Task: estimate the HSE12s result for tetragonal RuAl8 (100) (No. 139) (12.6 Å thick film) (remark: doubtful: it includes the strain energy of another functional's geometry).
Answer: specific surface energy 1.04 J m-2

Task: estimate the r2SCAN result for the (110) surface of Y2NiZn (P4/mmm) (9.7 Å film).
Answer: specific surface energy 1.15 J m-2

Task: estimate the r2SCAN result for hexagonal AgIn3 (11-20) (No. 187) (4.8 Å thick film).
Answer: specific surface energy 0.47 J m-2

Q: What does HSEsol give for cubic SnCoGe (110) (No. 216) (10.4 Å thick film) (remark: doubtful: it includes the strain energy of another functional's geometry)?
A: The specific surface energy is 1.27 J m-2.

Q: What does PET-MAD-S 1.6 (machine-learned potential) give for hexagonal Ba2AuCuAs2 (11-20) (No. 187) (6.6 Å thick film)?
A: The specific surface energy is 0.70 J m-2.

Task: estimate the r2SCAN+SOC result for tetragonal Li2BaSiTe4 (100) (No. 121) (15.0 Å thick film) (remark: doubtful: it includes the strain energy of another functional's geometry).
Answer: specific surface energy 0.32 J m-2

Q: What does PET-OMAD-S (machine-learned potential) give for orthorhombic NbRh5 (100) (No. 65) (7.7 Å thick film)?
A: The specific surface energy is 2.64 J m-2.

Q: What does PBEsol+D3(BJ) give for orthorhombic BaZnO2 (100) (No. 62) (6.0 Å thick film) (remark: doubtful: it includes the strain energy of another functional's geometry)?
A: The specific surface energy is 1.30 J m-2.

Q: What does r2SCAN give for the (11-20) surface of CsGaBiH (P3m1) (6.8 Å film)?
A: The specific surface energy is 0.31 J m-2.

Task: estimate the optB88-vdW result for tetragonal Ta4NbMo5 (110) (No. 123) (9.0 Å thick film) (remark: doubtful: it includes the strain energy of another functional's geometry).
Answer: specific surface energy 2.84 J m-2

Task: estimate the PET-OMAD-S (machine-learned potential) result for orthorhombic CaPdZn2Ge (100) (No. 44) (4.1 Å thick film).
Answer: specific surface energy 1.01 J m-2

Task: estimate the HSE06 result for trigonal BaMg2FeH8 (10-10) (No. 164) (3.9 Å thick film).
Answer: specific surface energy 0.48 J m-2

Q: What does HSE12 give for monoclinic Sc2W2C3 (001) (No. 12) (5.2 Å thick film) (remark: doubtful: it includes the strain energy of another functional's geometry)?
A: The specific surface energy is 2.46 J m-2.

Q: What does MACE-MPA-0 (machine-learned potential) give for rhombohedral BaLaTe2 (11-20) (No. 166) (11.6 Å thick film)?
A: The specific surface energy is 0.57 J m-2.

Q: What does HSE06 give for trigonal Zr2TaSiC4 (11-20) (No. 156) (6.8 Å thick film) (remark: doubtful: it includes the strain energy of another functional's geometry)?
A: The specific surface energy is 1.56 J m-2.

Q: What does MACE-MPA-0 (machine-learned potential) give for monoclinic Zr2CoS4 (010) (No. 8) (3.6 Å thick film)?
A: The specific surface energy is 0.67 J m-2.

Task: estimate the LDA result for cubic KVCl6 (110) (No. 216) (6.8 Å thick film) (remark: doubtful: it includes the strain energy of another functional's geometry).
Answer: specific surface energy 0.09 J m-2

Task: estimate the HSE06 result for trigonal CoNiCu4 (11-20) (No. 156) (5.0 Å thick film) (remark: doubtful: it includes the strain energy of another functional's geometry).
Answer: specific surface energy 1.57 J m-2

Task: estimate the PBEsol result for the (11-20) surface of BaGaGeH (P3m1) (10.8 Å film).
Answer: specific surface energy 0.77 J m-2

Task: estimate the PBEsol result for tetragonal Ti2V2Ir (110) (No. 139) (4.3 Å thick film).
Answer: specific surface energy 2.47 J m-2

Q: What does PET-MAD-S 1.6 (machine-learned potential) give for monoclinic CaAg2ZnF8 (010) (No. 12) (3.4 Å thick film)?
A: The specific surface energy is 0.44 J m-2.

Q: What does r2SCAN give for orthorhombic GaB2P3 (100) (No. 44) (10.1 Å thick film)?
A: The specific surface energy is 1.18 J m-2.

Task: estimate the r2SCAN+D3(BJ) result for tetragonal ScZr4In5 (101) (No. 123) (9.3 Å thick film).
Answer: specific surface energy 1.82 J m-2

Task: estimate the HSE06 result for tetragonal ZrTiO4 (110) (No. 109) (7.1 Å thick film).
Answer: specific surface energy 0.99 J m-2